Calculated properties

Calculations on an O atom (bonded to 2 Ga and 1 Zn; 2.62 Å from the defect) at an O vacancy (charge +2; the missing O was bonded to 1 In, 1 Ga and 2 Zn; nearest metals Zn at 1.9 Å, Ga at 2.4 Å, Zn at 2.5 Å, In at 2.6 Å and Ga at 3.4 Å) in InGaZnO₄ in the amorphous state with LAK on r2SCAN geometries (remark: such values missed their lab check; a learned potential made the glass; includes a lasting rearrangement of the glass) yield a ¹⁷O quadrupolar coupling constant C_Q of 3.82 MHz.